Computed values

[GGA-PBEsol] AlNiSn (F4̄3m): elastic-constant Debye temperature TD = 369.5 K
[GGA-PBEsol] CrRu₆Ti (P4/mmm): elastic-constant Debye temperature TD = 510.4 K
[r²SCAN] AlGaLaZn₂ (Imm2): elastic-constant Debye temperature TD = 357.6 K
[GGA-PBEsol] BaCuInZn (R3m): elastic-constant Debye temperature TD = 194.6 K
[GGA-PBEsol] Ba2Fe2Rh2BiAs3 (C2): elastic-constant Debye temperature TD = 255.6 K
[LDA] Au₃Zn (P4/mmm): elastic-constant Debye temperature TD = 191.1 K
[GGA-PBEsol] In2AlSb3 (I-4m2): elastic-constant Debye temperature TD = 217.3 K
[HSE] AuGaIn₂O₆ (P1̄): elastic-constant Debye temperature TD = 422.9 K
[MACE-MPA-0 (machine-learned potential)] Nb₅TaTe₆ (P6̄2m) (remark: doubtful: it relaxed to a cell whose proportions differ from the given one's by over 8%): elastic-constant Debye temperature TD = 302.7 K
[GGA-PBEsol] OSrTeZn (P6₃mc): elastic-constant Debye temperature TD = 254.0 K
[LDA] K2TlCl3 (Immm): elastic-constant Debye temperature TD = 184.0 K
[GGA-PBEsol] AuHfNbTi (P4mm): elastic-constant Debye temperature TD = 247.9 K
[GGA-PBEsol] WAs (P4/nmm): elastic-constant Debye temperature TD = 376.1 K
[GGA-PBEsol] TiAuZn (P63/mmc): elastic-constant Debye temperature TD = 279.6 K
[PET-OMAD-S (machine-learned potential)] AsGa₃InN₃ (Cm): elastic-constant Debye temperature TD = 411.1 K
[GGA-PBEsol] Sc2SbTe (R3m): elastic-constant Debye temperature TD = 292.1 K
[GGA-PBEsol] AuCu₂Zn (I4/mmm): elastic-constant Debye temperature TD = 252.0 K
[GGA-PBEsol] TaIr (P4/mmm): elastic-constant Debye temperature TD = 330.2 K
[GGA-PBEsol] Ag₂S₂Sr (I4₁/amd): elastic-constant Debye temperature TD = 212.0 K
[PET-OMat-S (machine-learned potential)] Ag2B2TeS2Se (C2): elastic-constant Debye temperature TD = 278.6 K
[GGA-PBEsol] LiNaS₄Ta₂ (P3̄m1): elastic-constant Debye temperature TD = 391.9 K
[GGA-PBEsol] AgHfMgZn (F4̄3m): elastic-constant Debye temperature TD = 284.9 K
[GGA-PBEsol] AlO₆Sc₃ (P3̄m1): elastic-constant Debye temperature TD = 531.7 K
[GGA-PBEsol] PtTa₅ (Cmmm): elastic-constant Debye temperature TD = 280.1 K
[GGA-PBEsol] AsBa₂BiLi₂ (P6̄m2): elastic-constant Debye temperature TD = 229.3 K
[SevenNet-0 (machine-learned potential)] Cd₂Pb₄SSe₅ (C2/m): elastic-constant Debye temperature TD = 190.3 K
[HSE] InMg₂Ta (P4/mmm): elastic-constant Debye temperature TD = 350.6 K
[GGA-PBEsol] Ti2InAl (P4/mmm): elastic-constant Debye temperature TD = 434.9 K
[r²SCAN] NOSb (I2₁2₁2₁): elastic-constant Debye temperature TD = 200.8 K
[rev-vdW-DF2] AlCdIr₂ (P4/mmm): elastic-constant Debye temperature TD = 306.4 K
[r2SCAN+rVV10] Ir2CuZn (P4mm): elastic-constant Debye temperature TD = 351.6 K
[GGA-PBEsol] I₂RbTl (R3m): elastic-constant Debye temperature TD = 97.67 K